Calculated properties

- LaAgO2(11-20) slab in P63/mmc, film 3.8 angstroms in thickness: DFT (PBE) conduction band minimum below the vacuum level 1.99 eV